Simulation summary

tetragonal Ti2CrAg (space group #123) was studied in MACE-MPA-0 (machine-learned potential) (remark: doubtful: it relaxed to a cell whose proportions differ from the given one's by over 8%), where its second-order elastic constant C44 equals 36.00 GPa, its Hill-averaged Poisson ratio equals 0.344, its longitudinal sound velocity vl (polycrystalline) equals 4.850 km/s, its shear sound speed (polycrystalline) equals 2.363 km/s and its Debye temperature (elastic) equals 316.2 K.
tetragonal C7Si (space group #115) was studied in TM, where its formation energy equals 0.28 eV per atom.
HfSSe (space group P63mc) was studied in r2SCAN+rVV10 (remark: doubtful: it includes the strain energy of another functional's geometry), where its formation energy equals -1.50 eV per atom.
Within rVV10, monoclinic C7H6Cl4N2O2 (space group #9) (at 8 GPa) is found to have a computed minimum direct energy gap of 2.511 eV.